When aluminium trichloride in C2/m is calculated with r2SCAN+rVV10//rev-vdW-DF2 (remark: not checked against measurements), the harmonic-phonon reaction enthalpy for formation from solid Al and Cl₂ gas (298 K, 1 bar) is -1.839 eV atom⁻¹.
We ran HSE06-D3//r2SCAN+rVV10 on SiHCl3 adsorbed on bare Si0.5Ge0.5(100), with buckled dimers (p(2×2)) (coverage 0.82 per nm², reacted: split into SiHCl2 (on Ge) and Cl (on Si), 1 Si-Cl bond opened) (remark: the same calculation in r2SCAN+rVV10 missed its lab check; one random arrangement of the alloy; other products may be lower) and found that its energy of reactive adsorption from the gas phase, negative for exothermic adsorption is -2.34 eV.
When a C atom (bonded to H, N and 2 C; one of 2 alike) of intact adsorbed SiH3(NiPr2) on bare RuAl(110) (coverage 1.00 per nm²) is calculated with r2SCAN ΔSCF on r2SCAN+rVV10 geometries (remark: its lab check passed, but had no case like this; at best metastable, as a reacted form is lower), the C 1s binding energy (referenced to the Fermi level, calibrated to one measured line) is 285.88 eV.
We ran r2SCAN+rVV10 on one Cu atom on unsupported monolayer 1H-MoS₂ with a 21.8° tilt boundary of pentagon-heptagon pairs, Mo-Mo bonded (remark: not checked against measurements; leaving the opening costs more) and found that its through-plane migration barrier across the sheet from the landing site is 1.14 eV and its cross-layer diffusion barrier from the global-minimum site is 1.14 eV.
We ran DFT-r2SCAN on an In atom (bonded to 6 O; 3.95 Å from the defect) at an O vacancy (charge 0; the missing O was bonded to 1 Ga and 2 Zn; nearest metals Ga at 1.6 Å, Zn at 1.7 Å, Zn at 1.8 Å, In at 3.0 Å and Ga at 3.4 Å) in amorphous InGaZnO_x (In/Ga/Zn molar ratio 5/1/3) (remark: not checked against measurements; a learned potential made the glass; with the core hole its sign may differ) and found that its initial-state indium 1s core-electron binding energy minus its mean value in the film without defects is -0.37 eV and its defect-induced initial-state shift in the In 1s binding energy of the same atom is -0.02 eV.
When Mg on Cu's site in Cu2O in Pn-3m (charge +1) is calculated with DFT-r2SCAN, the mean Bader charge on 2 O atoms at 1.7 Å from the defect centre is -1.22 e, the mean Bader charge on 2 O atoms at 2.5 Å from the defect centre is -1.21 e, the mean Bader charge on 2 Cu atoms at 2.9 Å from the defect centre is 0.52 e, the mean Bader charge on 4 Cu atoms at 3.0 Å from the defect centre is 0.53 e, the mean Bader charge on 2 Cu atoms at 3.2 Å from the defect centre is 0.56 e and the partial charge q from Bader analysis of one Cu atom 3.4 Å away from the defect center, the lower in signed value of 2 types there is 0.41 e.
When the reaction Hf(MeCp)2Me(OMe) → Hf(MeCp)2(OMe)* + Me* (Hf(MeCp)2Me(OMe) = methoxo(methyl)bis(methylcyclopentadienyl)hafnium) at a full inhibitor layer of 3-hexyne (bound by hexyne → C6H9* + ½ H2; 3.2 per nm²) on bare Ru(0001) (1.57 nm² cell, gas at 10 Pa) is calculated with transition-state theory on r2SCAN+rVV10 (remark: not checked against measurements; a product has no bond to the surface, and might desorb; an unconfirmed saddle; the product can fall back, so it assumes a further step that takes 1 s; with estimated vibrations), the base-10 logarithm of the per-site net rate in s⁻¹ at 150 °C, assuming no competing reactions is -24.3, the base-10 logarithm of the per-site net rate in s⁻¹ at 250 °C, assuming no competing reactions is -20.5 and the base-10 logarithm of the per-site net rate in s⁻¹ at 350 °C, assuming no competing reactions is -18.7.
When CO on an initially clean (110) surface of GaAs (coverage 0.74 × 10¹⁴ cm⁻², molecular state) is calculated with r2SCAN+rVV10, the net QTAIM charge of the adsorbate is -0.05 e and the adsorbate-induced shift of the vacuum level is -0.16 eV.
We ran r2SCAN+SOC on MnP-type rhodium monosilicide (r2SCAN cell and atomic positions, with c > a > b) and found that its areal ballistic conductance for transport normal to the (001) plane is 0.235 ×10¹⁵ S/m², its areal ballistic conductance for transport normal to the (100) plane is 0.116 ×10¹⁵ S/m², its areal ballistic conductance for transport normal to the (010) plane is 0.367 ×10¹⁵ S/m², its areal ballistic conductance for transport normal to the (110) plane is 0.324 ×10¹⁵ S/m², its areal ballistic conductance for transport normal to the (101) plane is 0.175 ×10¹⁵ S/m² and its areal ballistic conductance for transport normal to the (011) plane is 0.349 ×10¹⁵ S/m².
When fcc Ir Σ5 (210)[001] symmetric tilt grain boundary with C segregant (at interstitial sites, 6.05 atoms nm⁻² of solute) is calculated with PBEsol+SOC + Landauer transport (remark: the same calculation in r2SCAN missed its lab check on pure metals' clean boundaries; the solute changed the boundary's structure; may not be converged), the solute contribution to the specific grain boundary resistance is 0.396 fΩ m², the RA is 0.893 fΩ m², the mean electron reflection probability is 63.6 % and the area-normalized Landauer conductance is 0.7125 ×10¹⁵ S/m².
We ran r2SCAN + harmonic transition-state theory on F migration by the interstitial mechanism in Ti in P63/mmc (in the slowest direction, nearly isotropic) (remark: not checked against measurements) and found that its log10 of the diffusion coefficient in m²/s at 100 °C is -26.7, its log10 of the diffusion coefficient in m²/s at 400 °C is -17.6, its log10 of the diffusion coefficient in m²/s at 800 °C is -13.3, its activation energy for diffusion from the Arrhenius slope at 400 °C is 1.53 eV and its log₁₀[D₀/(m² s⁻¹)] at 400 °C is -6.1.
When a Zn atom (bonded to 5 O at 1.94 to 2.46 Å) in amorphous InGaZnO_x (In/Ga/Zn molar ratio 1/1/4) (sample 4, generated by quenching, no defect introduced) is calculated with DFT-r2SCAN (remark: such values missed their lab check; a learned potential made the glass), the ⁶⁷Zn C_Q is -23.4 MHz and the ηQ is 0.69.
When the band of the bend of OH bonded to In and Zn (mixed with the bend of OH bonded to two Zn; the lower in wavenumber of 2 such; one mode per cell) on amorphous InGaZnO₄ with a surface OH density of 6.9 nm⁻² (1.2 nm² supercell) is calculated with r2SCAN+rVV10 (remark: one small patch, and a learned potential made the glass), the contribution of the assigned motion to the band is 71 %.
We ran RPBE at r2SCAN's lattice on nitrogen on the silicon site in beta-trisilicon tetranitride (charge -2, C1 symmetry, local vibrational mode: the only one found about its light atoms, mainly a stretch of N-N, in a phonon gap) (remark: its lab check passed, but had no case like this; the defect has a further local mode, which wasn't calculated) and found that its harmonic vibrational wavenumber is 801 cm^-1.
We ran r2SCAN+rVV10 on a 5-layer stack of WSe2 in AbA CaC AcA CaC AcA stacking (stacking written from the bottom layer up, anion sites capitalized) (remark: not checked against measurements) and found that its binding energy per interface between layers is 22.37 meV/Å², its electrostatic potential jump from the vacuum below to the vacuum above is 47.8 mV and its out-of-plane polarization P_2D (positive upward) is 0.423 pC/m.
When cyclo[CCHCHCH(O)CHCH]_ads → cyclo[CCCHCH(O)CHCH]_ads + H_ads at the molybdenum (110) surface is calculated with r2SCAN+rVV10//rev-vdW-DF2 (remark: not checked against measurements), the energy change of the surface reaction, each species adsorbed on its own is -0.67 eV.
We ran transition-state theory on r2SCAN+rVV10 on the reaction [C6H6N]* + Ru(PhEt)(Et-chd) → [C6H6N]Ru(PhEt)* + Et-chd (Ru(PhEt)(Et-chd) = (1-ethyl-1,4-cyclohexadiene)(ethylbenzene)ruthenium) at a full inhibitor layer of aniline (bound by aniline → C6H6N* + ½ H2; 4.5 per nm²) on clean TiN(100) (1.78 nm² surface unit cell, gas-phase pressure of 10 Pa) (remark: not checked against measurements; from a constrained structure, not a true saddle; its electronic state is in doubt; with estimated vibrations) and found that its log10 of the attempt frequency for reaction from the adsorbed state in s⁻¹ at 250 °C is 13.9 and its log10 k_fwd (k_fwd in s⁻¹, adsorbed reactant) at 250 °C is -46.1.
We ran r2SCAN+rVV10 on the etch step (*O)3SiF + MeOH(g) → (*O)2SiF(OCH3) + *OH (MeOH breaking the Si-O back bond) on amorphous SiO2 with 4.1 OH per nm² (at the Si that starts bonded to F at 1.58, O at 1.60, O at 1.61 and O at 1.63 Å, whose 1.63 Å bond breaks, 1.45 nm² cell) (remark: one patch of a glass that a learned potential made; one site of one small amorphous model; the reference surface relaxed to a lower form; the surface is metastable, as it has a lower form) and found that its Si-O distance at the transition state (a bond that the reaction forms) is 1.82 Å, its O-H distance at the transition state (a bond that the reaction forms) is 1.12 Å, its scissile O–H bond length in the transition structure is 1.32 Å, its scissile Si–O bond length in the transition structure is 1.84 Å and its lower-bound value of the transition structure's imaginary frequency is 759 cm^-1.
We ran DD-r2SCAN on oxygen at an interstitial site in wurtzite gallium mononitride in P6₃mc (overall spin moment 1 μB when the defect charge is -1, 0 μB when it is -2, metastable arrangement when it is -2) (remark: one charge is never the lowest (negative U)) and found that its (-/2-) level relative to the valence band maximum is 2.82 eV and its (-/2-) level's depth below the conduction band minimum is 0.87 eV.
When the reaction O-H* + Hf(NMe2)4 → O-Hf(NMe2)3* + HNMe2 (Hf(NMe2)4 = tetrakis(dimethylamido)hafnium) at a full inhibitor layer of trimethoxy(propyl)silane (bound by Si(nPr)(OMe)3 + H* → SiC5H13O2* + CH4O; 2.3 per nm²) on hydroxylated monoclinic ZrO2(-111), with 4.5 bridging OH per nm² (1.33 nm² cell) is calculated with HSE06-D3(BJ)//r2SCAN+rVV10 (remark: not checked against measurements; from a constrained structure, not a true saddle), the ΔE‡ relative to the separated reactants is 3.12 eV, the ETS − EIS, with the adsorbed state as initial state (IS) is 3.88 eV and the change in transition-state energy due to the inhibitor (inhibited − uninhibited, most favorable site on each) is 5.83 eV.
When the gas-phase dissociation ScH(OMe)2 → Sc(OMe)2 + H is calculated with ωB97M-V//ωB97X-D3(BJ) (remark: not checked against measurements), the dissociation energy at 0 K is 3.13 eV.
When the isolated neutral Sn–Pb diatomic system (most stable electronic state found) is calculated with scalar-relativistic r2SCAN, the energy difference ΔE between the second-lowest and lowest electronic configurations found at a separation of 0.4 Å is 0.54 eV, the energy difference ΔE between the second-lowest and lowest electronic configurations found at a separation of 0.45 Å is 0.04 eV, the energy difference ΔE between the second-lowest and lowest electronic configurations found at a separation of 0.5 Å is 0.50 eV, the energy difference ΔE between the second-lowest and lowest electronic configurations found at a separation of 0.7 Å is 0.48 eV, the energy difference ΔE between the second-lowest and lowest electronic configurations found at a separation of 0.8 Å is 0.18 eV and the energy difference ΔE between the second-lowest and lowest electronic configurations found at a separation of 0.9 Å is 0.69 eV.
When the reaction [C2H3O2]* + AlMe2(OiPr) → Me* + [C2H3O2]AlMe(OiPr)* (AlMe2(OiPr) = isopropoxodimethylaluminium) at a full inhibitor layer of acetic acid (bound by AcOH → C2H3O2* + ½ H2; 7.4 per nm²) on bare W(110) (1.48 nm² cell) is calculated with r2SCAN+rVV10 (remark: not checked against measurements), the reaction energy before product desorption, relative to the separated reactants is 0.24 eV.
We ran G0W0 from r2SCAN + r2SCAN+rVV10 relaxation energies on tantalum at an interstitial site in 1T-hafnium(IV) sulfide (remark: a lower state may be missing; not converged with the cell's size; spin-orbit coupling matters here, and is left out; less sure for a partly filled d or f shell; an unsure finite-size correction; a charge may not be stable; not checked against measurements) and found that its (5+/4+) level relative to the valence band maximum is 0.51 eV.
We ran r2SCAN+rVV10//rev-vdW-DF2 on an adlayer of CuCp on Al-terminated θ-CuAl2(001) (1.83 nm² surface supercell) (remark: not checked against measurements) and found that its mean formation energy per adsorbate at 0.5 per nm², against Cu(s), CH₄(g) and H₂(g) is 6.01 eV, its mean formation energy per adsorbate at 1.6 per nm², against Cu(s), CH₄(g) and H₂(g) is 5.97 eV, its mean formation energy per adsorbate at 2.7 per nm², against Cu(s), CH₄(g) and H₂(g) is 5.92 eV and its mean formation energy per adsorbate at 3.3 per nm², against Cu(s), CH₄(g) and H₂(g) is 6.09 eV.
When Heusler ScCu₂Ga in Fm3̄m is calculated with PBEsol + Boltzmann transport with electron-phonon scattering (remark: the same calculation in r2SCAN missed its lab check), the phonon contribution to the electrical resistivity at 295 K is 17.3 μΩ·cm and the carrier mean free path of the electrons at 295 K, as the ρλ product over the electron-phonon resistivity is 7.30 nm.
When a C atom (in C4F2; bonded to F and 2 C) of reacted hexafluorobutadiene (split into C4F2 (on N and Ta) and 4 × F (on Ta)) on uncovered, distorted (100) face of TaN in its cubic phase (adsorption density 0.65 nm⁻²) is calculated with RPBE ΔSCF on r2SCAN+rVV10 geometries (remark: not checked against measurements; the thin slab distorts; the surface is metastable, as it has a lower form; the slab is probably too thin, so it may be 0.4 eV off; other products may be lower), the core-level C 1s binding-energy shift (relative to C bonded to 2 C and F in gaseous C4F6, after adding the adsorbate-free surface's work function) is -4.68 eV.
When an added fluorine atom in amorphous WN (in one cell, at the most stable site, with nearby atoms W 2.05, W 2.10, N 2.38 Å away, without zero-point energy) is calculated with PBEsol on rescaled r2SCAN geometries (remark: not checked against measurements; a cell of the glass isn't fully settled; a learned potential made the glass), the E_sol (most stable site, per atom, vs. F₂ gas) is -2.52 eV.
We ran PW6B95-D3(BJ)//ωB97X-D3(BJ) on the gas-phase reaction of RhCl(CO)₂ with N₂H₄ giving the oxidative-addition product Rh(NH₂)₂Cl(CO)₂ (remark: the same calculation in ωB97M-V missed its lab check on activation energies; spin-contaminated) and found that its activation enthalpy at 298 K relative to the separated reactants on the singlet surface is 57.7 kJ/mol.
We ran r2SCAN ΔSCF on Ir on Ge's site in diamond-cubic Ge in Fd-3m (at the measured lattice, charge +1, atom: Ge with 1 Ir at 2.38 Å and 3 Ge at 2.48 Å, 2.4 Å from the defect) (remark: such values missed their lab check; one k-point can split like atoms by about 0.3 eV) and found that its initial-state Ge 2p binding-energy shift with respect to the pristine crystal is 0.13 eV.
We ran DFT-HSE06 on a Si vacancy near the interface of SiO2 on Si(001) under 1.5% biaxial compression (7.7 Å from interface 1 into the Si, bonded to 4 Si atoms) (remark: one site in one model; this method missed its lab check) and found that its unrelaxed charge transition level (-1 → -2, initial-state geometry) with respect to the valence band top of Si is 0.93 eV, its reorganization energy in the final charge state, q = -1 → -2 is 0.11 eV, its unrelaxed charge transition level (-2 → -1, initial-state geometry) with respect to the valence band top of Si is 0.75 eV, its reorganization energy in the final charge state, q = -2 → -1 is 0.06 eV and its mass-weighted distortion ΔQ (-1/-2) is 1.2 amu^½ Å.
We ran RPBE ΔSCF on r2SCAN+rVV10 geometries on an N atom (bonded to H, N and C) of intact adsorbed benzotriazole on clean NiAl(110) (adsorption density 1.08 nm⁻²) (remark: its lab check passed, but had no case like this) and found that its N 1s binding energy (referenced to the Fermi level, calibrated to one measured line) is 401.00 eV.